| Compound | Symmetry | Method | Result |
|---|---|---|---|
| Ag2GeS3 | Cmc21 | DFT-r2SCAN | mean energy of the filled sulfur 3p states measured from the valence band edge -3.31 eV |
| Cs3Tl2InCl6 | C2/m | r2SCAN+rVV10 | mean energy of the filled indium 5s states measured from the valence band edge -1.89 eV; 5p orbital population per In atom (occupied states) 0.7; 3p orbital population per Cl atom (occupied states) 5.6; mean energy of the filled chlorine 3p states measured from the valence band edge -2.03 eV |
| Li2MnGeBr6 | R3 | r2SCAN+U+rVV10 | mean energy of the filled bromine 4p states measured from the valence band edge -2.26 eV |
| Rb3TlSb2 | Ibam | r2SCAN+rVV10 | mean energy of the filled antimony 5s states measured from the valence band edge -7.92 eV; 5p orbital population per Sb atom (occupied states) 4.1; mean energy of the filled antimony 5p states measured from the valence band edge -0.87 eV |
| Tl2Cu2MnBr6 | C2/m | r2SCAN+U+rVV10 | mean energy of the filled manganese 3d states measured from the valence band edge -4.21 eV; 4p orbital population per Br atom (occupied states) 5.5; mean energy of the filled bromine 4p states measured from the valence band edge -3.13 eV |
| Ba2US6 | P42/nmc | r2SCAN+rVV10 | mean energy of the filled sulfur 3p states measured from the valence band edge -3.39 eV |
| RbCeAgSe3 | Cmcm | r2SCAN+rVV10 | mean energy of the filled cerium 4f states measured from the valence band edge -0.65 eV; 4p orbital population per Se atom (occupied states) 4.6; mean energy of the filled selenium 4p states measured from the valence band edge -1.71 eV |
| Ba2SnS4 | Pna21 | r2SCAN+rVV10 | mean energy of the filled sulfur 3p states measured from the valence band edge -1.38 eV |
| Ca3In2As4 | C2/c | r2SCAN+rVV10 | mean energy of the filled arsenic 4p states measured from the valence band edge -2.32 eV |
| NaBiMnSe3 | P21/m | r2SCAN+rVV10 | mean energy of the filled selenium 4p states measured from the valence band edge -2.27 eV |
| Tl2PtAs2S6 | P-3 | r2SCAN+rVV10 | mean energy of the filled arsenic 4s states measured from the valence band edge -10.90 eV; 4p orbital population per As atom (occupied states) 2.8; 3p orbital population per S atom (occupied states) 4.4; mean energy of the filled sulfur 3p states measured from the valence band edge -2.98 eV |
| Cu4GeS4 | P21/c | DFT-r2SCAN | mean energy of the filled sulfur 3p states measured from the valence band edge -4.58 eV |
| Cs3YSb2 | Ibam | r2SCAN+rVV10 | mean energy of the filled antimony 5p states measured from the valence band edge -0.95 eV |
| Cs4Ge3Br10 | I4/mmm | r2SCAN+rVV10 | mean energy of the filled bromine 4p states measured from the valence band edge -3.17 eV |
| CuSbS3 | R-3 | r2SCAN+rVV10 | mean energy of the filled sulfur 3p states measured from the valence band edge -3.03 eV |
| InSBr | P21/c | r2SCAN+rVV10 | mean energy of the filled bromine 4p states measured from the valence band edge -1.95 eV |
| RbInSe2 | C2/c | r2SCAN+rVV10 | mean energy of the filled selenium 4p states measured from the valence band edge -1.34 eV |
| Ac2BiScS6 | P21/c | r2SCAN+rVV10 | mean energy of the filled actinium 5f states measured from the valence band edge -3.19 eV; 3p orbital population per S atom (occupied states) 4.7; mean energy of the filled sulfur 3p states measured from the valence band edge -2.08 eV |
| TlNiBr3 | Pnma | r2SCAN+U+rVV10 | mean energy of the filled bromine 4p states measured from the valence band edge -2.42 eV |
| HgGe2S2 | R-3m | r2SCAN+rVV10 | mean energy of the filled sulfur 3p states measured from the valence band edge -4.67 eV |
| Rb3Tl2AgCl6 | C2/m | r2SCAN+rVV10 | mean energy of the filled silver 4d states measured from the valence band edge -1.16 eV; 3p orbital population per Cl atom (occupied states) 5.6; mean energy of the filled chlorine 3p states measured from the valence band edge -1.77 eV |
| TlBa2SbS5 | Cmc21 | r2SCAN+rVV10 | mean energy of the filled antimony 5s states measured from the valence band edge -7.91 eV; 5p orbital population per Sb atom (occupied states) 2.3; 3p orbital population per S atom (occupied states) 4.9; mean energy of the filled sulfur 3p states measured from the valence band edge -2.26 eV |
| SrLaSbTe | R3m | r2SCAN+rVV10 | mean energy of the filled antimony 5p states measured from the valence band edge -0.98 eV; 5s orbital population per Te atom (occupied states) 1.7; mean energy of the filled tellurium 5s states measured from the valence band edge -10.70 eV; 5p orbital population per Te atom (occupied states) 5.0; mean energy of the filled tellurium 5p states measured from the valence band edge -2.37 eV |
| Cs2Tl3InBr6 | C2/m | r2SCAN+rVV10 | mean energy of the filled indium 5s states measured from the valence band edge -2.44 eV; 5p orbital population per In atom (occupied states) 0.8; 4p orbital population per Br atom (occupied states) 5.5; mean energy of the filled bromine 4p states measured from the valence band edge -1.95 eV |
| Rb2TlIrCl6 | Pmmn | r2SCAN+rVV10 | mean energy of the filled iridium 5d states measured from the valence band edge -2.02 eV; 3p orbital population per Cl atom (occupied states) 5.5; mean energy of the filled chlorine 3p states measured from the valence band edge -2.98 eV |
| TlAgCu2Br4 | I222 | r2SCAN+rVV10 | mean energy of the filled copper 3d states measured from the valence band edge -1.40 eV; 4p orbital population per Br atom (occupied states) 5.5; mean energy of the filled bromine 4p states measured from the valence band edge -3.53 eV |
| AgGaGeS4 | I-4 | DFT-r2SCAN | mean energy of the filled germanium 4s states measured from the valence band edge -10.08 eV; 4p orbital population per Ge atom (occupied states) 2.2; 3p orbital population per S atom (occupied states) 4.6; mean energy of the filled sulfur 3p states measured from the valence band edge -2.66 eV |
| Rb2Ge2S5 | C2/c | r2SCAN+rVV10 | mean energy of the filled sulfur 3p states measured from the valence band edge -1.87 eV |
| KLiGaI3 | P21/m | r2SCAN+rVV10 | mean energy of the filled iodine 5p states measured from the valence band edge -2.01 eV |
| KLi2SbCl6 | R-3 | r2SCAN+rVV10 | mean energy of the filled chlorine 3p states measured from the valence band edge -2.32 eV |
| Rb2NpI4Cl2 | C2/m | r2SCAN+U | mean energy of the filled iodine 5p states measured from the valence band edge -1.13 eV; 3p orbital population per Cl atom (occupied states) 5.4; mean energy of the filled chlorine 3p states measured from the valence band edge -2.40 eV |
| AgPaSe3 | C2/m | r2SCAN+rVV10 | mean energy of the filled selenium 4p states measured from the valence band edge -2.37 eV |